Task: estimate the PET-OMat-S (machine-learned potential) result for InAl$_{2}$NAs$_{2}$ in No. 44.
Answer: Debye temperature from elastic constants 352.0 K

Task: estimate the PBEsol result for anti-NiAs-type NbN.
Answer: Debye temperature from elastic constants 718.9 K
Experimentally, NbN (phase not stated) has a Debye temperature of 309 K.

Q: What does PBEsol give for InBP$_{2}$ in No. 115?
A: The Debye temperature from elastic constants is 417.4 K.

Task: estimate the GFN1-xTB (tight binding) result for ZrSe$_{2}$ in No. 14.
Answer: Debye temperature from elastic constants 243.9 K